{"compound": "α-cristobalite SiO2(101) with a single-silanol density of 4.9 nm⁻²", "system": "band of the antisymmetric Si-O stretch of O bonded to two Si (one mode per cell) at the reacting site before the step Si-O-H* + HfCl4 → Si-O-HfCl3* + HCl (earlier: SiCl4 binds at O-H and loses Cl as HCl, then H2O replaces the grafted group's Cl with OH, releasing HCl (three times)), 1.6 nm² cell", "method": "r²SCAN+rVV10", "⟨d⟩ of the stretching bonds [Å]": 1.606, "longitudinal interatomic force constant (Cartesian IFC) of the bond [eV/Å²]": 27.7}
{"compound": "alpha-niobium dioxide", "space_group": "I4_1/a, No. 88", "system": "Cu(i), in the growth that favours it most, with chemical potentials relative to the elements of 0 eV for Cu", "method": "r²SCAN with HSE06 band edges", "remark": "a lower state may be missing; not checked against measurements", "formation energy at the VBM for charge state +3 [eV]": 0.15}
{"compound": "ZrO2:(Sc,H) in the polar Pca2₁ phase, 6.25% cation-site Sc and 3.12% anion-site H", "system": "stress-free, one quasi-random Zr30Sc2O62H2 cell, lowest unconstrained path found for polarization reversal in 32 formula units", "method": "r²SCAN+rVV10", "remark": "not checked against measurements; its saddle is one of uniform reversal", "energy barrier to polarisation reversal, ΔEb [meV per formula unit]": 39.8}
{"compound": "niobium trialuminide (NbAl3)", "space_group": "I4/mmm, No. 139", "system": "Mn(Al), the lowest of the inequivalent sites", "method": "optB86b-vdW on r²SCAN geometries", "remark": "not checked against measurements", "solution energy of Mn relative to bulk Mn and bulk Al [eV]": 1.09}
{"compound": "wurtzite aluminum nitride", "system": "S(N)–Li(Al) center, charge +2, spin 3/2, about C3v symmetry, nucleus: Li with 4 N at 2.05 to 2.19 Å, 1 S at 2.30 Å and 3 Al at 2.58 Å, part of the defect, 2.05 Å from the atom with the most spin", "method": "PBEsol on HSE06 geometries", "remark": "the ground state is unsure", "isotropic hyperfine constant a(⁷Li) [MHz]": 5.20, "axial component b of the ⁷Li hyperfine tensor (A∥ = A_iso + 2b) [MHz]": -1.35, "quadrupole coupling constant χ(⁷Li) [MHz]": -0.05, "spin density integrated over the atom's Voronoi cell [electrons]": 0.082}
{"compound": "OH/H-terminated Ge(100)-(2×1) (one of each per dimer, all OH on the same side of the dimer row)", "system": "band of the twist of CH2 bonded to C and N (mixed with the rock of CH3 bonded to C; the lower in wavenumber of 2 such; 2 modes per cell) at the reacting site after the step O-H* + Hf(NEtMe)4 → O-Hf(NEtMe)3* + HNEtMe, 1.3 nm² cell", "method": "r²SCAN+rVV10", "remark": "not checked against measurements; the product may have lower forms", "IR band intensity per simulation cell (electric field along the surface normal) [km/mol]": 0.8}
{"compound": "Zr(C2H4)Cl3–H bond-breaking step Zr(C2H5)Cl3* → Zr(C2H4)Cl3* + H* on Al-terminated D023-ZrAl3(110)", "method": "rev-vdW-DF2", "remark": "this method puts whole depositions too far uphill", "reaction energy for separately adsorbed reactants and products [eV]": -0.02}
{"compound": "wurtzite GaN", "space_group": "P63mc", "system": "As on N's site next to F on N's site, charge +1, spin 1/2, about C1 symmetry", "method": "PBEsol on HSE06 geometries", "remark": "this charge is never the stable one", "net spin magnetization summed over all As sites [electrons]": 0.03, "net spin magnetization summed over all F sites [electrons]": 0.10, "net spin magnetization summed over all Ga sites [electrons]": 0.51, "net spin magnetization summed over all N sites [electrons]": 0.36}
{"compound": "extra antimony atom in phosphosilicate glass with a 1:8 P-to-Si ratio", "system": "charge -1, Fermi level at mid-gap, mean over cells' lowest sites", "method": "r2SCAN meta-GGA", "remark": "not checked against measurements; the glass is a bond-switching model", "solution energy relative to bulk Sb [eV]": 3.71, "incorporation energy relative to an isolated Sb atom [eV]": 1.17}
{"compound": "ordered Ga0.125Al0.875N", "space_group": "Cm, No. 8", "system": "Li(i), an ordered alloy", "method": "r²SCAN with HSE06 band edges", "remark": "a lower state may be missing", "highest stable charge state [e]": 1, "minimum stable charge state [e]": 0.00}
{"compound": "clean Ir(111)", "system": "C atom (bonded to 3 H and C; one of 3 alike) of intact adsorbed dicobalt hexacarbonyl tert-butylacetylene, coverage 0.63 per nm²", "method": "r²SCAN+rVV10", "remark": "partly dissociated, with a bond stretched by over 18%; at best metastable, as a reacted form is lower", "minimum C–H bond length [Å]": 1.09, "distance from C to its farthest bonded H neighbor [Å]": 1.10, "C-C bond distance [Å]": 1.53, "z − z(top heavy atom of the adsorbate-free surface) [Å]": 3.2}
{"compound": "gaseous Mg(EtCp)F", "system": "name: (ethylcyclopentadienyl)fluoromagnesium", "method": "G0W0@ωB97X-D3(BJ)//ωB97X-D3(BJ)", "ionization energy of occupied level 1, counted from the highest, degenerate levels grouped [eV]": 8.9}
{"compound": "gas-phase proton-transfer reaction TaH3I2 + H2 → TaH4I + HI", "method": "ωB97X-D3(BJ)", "newly formed Ta–H bond distance in product 1 [Å]": 1.75, "MBO of the newly formed Ta–H bond in product 1": 0.97, "Hirshfeld partial charge on the Ta atom of the first product [e]": 0.52, "interatomic distance R(H-I) of the newly created bond in the second product [Å]": 1.61, "Mayer bond order (MBO) of the newly formed H–I bond in the second product": 0.99}
{"compound": "gaseous RuH(PF3)3", "system": "name: hydridotris(trifluorophosphine)ruthenium", "method": "G0W0@ωB97X-D3(BJ)//ωB97X-D3(BJ)", "remark": "not checked against measurements", "ionization energy of occupied level 13, counted from the highest, degenerate levels grouped [eV]": 16.4, "ionization energy of occupied level 14, counted from the highest, degenerate levels grouped [eV]": 16.6, "ionization energy of occupied level 15, counted from the highest, degenerate levels grouped [eV]": 17.5, "ionization energy of occupied level 16, counted from the highest, degenerate levels grouped [eV]": 18.6, "ionization energy of occupied level 17, counted from the highest, degenerate levels grouped [eV]": 19.1, "ionization energy of occupied level 18, counted from the highest, degenerate levels grouped [eV]": 19.5}
{"compound": "loss of one Cl atom from adsorbed SiH2Cl to the Si/Ti-terminated Ti5Si3(0001) surface, leaving SiH2* and Cl*", "method": "r²SCAN+rVV10//rev-vdW-DF2", "remark": "the same calculation in rev-vdW-DF2 missed its lab check; run without spin, with rev-vdW-DF2's change with spin added; the program warned about an electronic state; the barrier may be too low, as DFT didn't follow the whole path", "forward activation barrier from the adsorbed reactant [eV]": 0.57}
{"compound": "non-crystalline As2Se3", "system": "one triplet O2 molecule, at one cell's bottleneck, centred 2.22 Å from the nearest atom of the undisturbed glass, closest contact O to As 2.83 Å", "method": "PBE0-D3(BJ) on r²SCAN+rVV10 geometries", "remark": "not checked against measurements; a learned potential made the glass; the search can miss sites where the gas takes an electron or reacts; what the saddle joins is unconfirmed; one of the path's saddles is unconfirmed, so the barrier may be too low; the top is approximate, as no saddle converged", "gas permeation barrier, taken as the maximum insertion energy along the easiest path through the glass with respect to the free gas [eV]": 0.69, "energy barrier for diffusion along the easiest path through the glass (highest point minus lowest-energy site) [eV]": 0.85}
{"compound": "the reaction MoH2Cp2* → MoH2(Cp)* + (Cp)* on Si-terminated Mo5Si3(110)", "method": "harmonic transition-state theory on rev-vdW-DF2", "remark": "this method missed its lab check on barriers; the saddle has no imaginary mode on a rigid slab; DFT didn't follow the whole path", "base-10 logarithm of the forward reaction rate constant in s⁻¹ at 200 °C": 10.8, "base-10 logarithm of the forward reaction rate constant in s⁻¹ at 300 °C": 11.2, "base-10 logarithm of the forward reaction rate constant in s⁻¹ at 400 °C": 11.6, "log10 of the reverse reaction rate per site in s⁻¹ at unit coverages and 300 °C": -2.1, "log10 γ at 300 °C, γ = reaction probability per gas-surface collision": 0.0}
{"compound": "surface reaction SiCl2CH3_ads → CH3_ads + SiCl2_ads at the Co/Si-terminated (110) surface of CoSi2", "method": "rev-vdW-DF2", "remark": "this method missed its lab check", "forward activation barrier from the adsorbed reactant [eV]": 0.99}
{"compound": "(-111) surface of monoclinic HfO2, hydroxylated with 2.3 terminal and 2.3 bridging OH groups per nm², after addition of 0.8 HCl per nm²", "system": "recoil ejection of Cl from the surface, kick along the outward normal to the Cl atom, which has 1 Cl-Hf bond to the surface and is outermost, 1.31 nm² cell at 0 K", "method": "r²SCAN+rVV10 on r²SCAN geometries", "remark": "not checked against measurements", "energy required to fully detach neutral Cl without re-optimisation of any atomic positions [eV]": 5.60}
{"compound": "Mo atom inserted into amorphous MgSiO3", "system": "charge +2, Fermi level at mid-gap, mean over cells' lowest sites", "method": "r²SCAN+rVV10 on r²SCAN geometries", "remark": "not checked against measurements; a learned potential made the glass; the glass settled further in some cells", "solution energy relative to bulk Mo [eV]": 2.89, "incorporation energy relative to an isolated Mo atom [eV]": -3.10}
{"compound": "bond-breaking step HCOOH* → COOH* + hydrogen adatom on rhodium (211) with a preadsorbed CO density of 9.4 nm⁻²", "system": "1.07 nm² cell", "method": "harmonic transition-state theory on rev-vdW-DF2", "remark": "this method missed its lab check on clean surfaces' barriers; the barrier may be too high, as the path starts above the reactants' lowest state", "base-10 logarithm of the forward reaction rate constant in s⁻¹ at 200 °C": 3.3, "base-10 logarithm of the forward reaction rate constant in s⁻¹ at 300 °C": 4.9, "base-10 logarithm of the forward reaction rate constant in s⁻¹ at 400 °C": 6.0}
{"compound": "vacancy-compensated Gd-doped Pca2₁ HfO2, Gd on 12.5% of cation sites and vacancies on 3.12% of O sites", "system": "clamped to the polar phase's (001) plane at 0% biaxial strain, in its own lowest orientation, one quasi-random Hf28Gd4O62 cell", "method": "DFT-LDA", "remark": "not checked against measurements", "minimum pseudocubic lattice parameter [Å]": 5.024, "intermediate pseudo-cubic cell parameter [Å]": 5.071, "longest edge of the pseudocubic cell [Å]": 5.198}
{"compound": "IGZO (InGaZnO4)", "space_group": "P2/m, No. 10", "system": "V(Zn)–Al(Ga) center, with its cations ordered, net spin 1 μB at charge -1 and 0 μB at charge -2", "method": "HSE06 hybrid DFT", "remark": "one charge is never the lowest (negative U); the carrier changes its orbital on the way; from an extrapolated curve; such barriers missed their lab check, and real ones can be far lower", "hole capture barrier Eb (classical, CCD, initial charge state q = -2) [eV]": 0.00}
{"compound": "thermal ALD of TaN on N-terminated ε-TaN(10-11) by sequential exposure to TaBr5 and (CH3)2NNH2", "system": "doses: 10 Pa for 2 s then 100 Pa for 10 s, with 5 s purges", "method": "a mean-field microkinetic model on r²SCAN+rVV10//rev-vdW-DF2 (worse than guessing on published processes)", "remark": "this model missed its lab check; the model lacks some of a nitride's states, so a lack of growth may be false; no growth of TaN, with solid C favoured; that may be false, as this functional puts deposition too far uphill", "net growth per cycle (GPC) of N at 300 °C [atoms/nm²]": 0.012, "net growth per cycle (GPC) of Ta at 300 °C [atoms/nm²]": 0.00, "net growth per cycle (GPC) of N at 400 °C [atoms/nm²]": -0.0076, "net growth per cycle (GPC) of Ta at 400 °C [atoms/nm²]": -0.0076}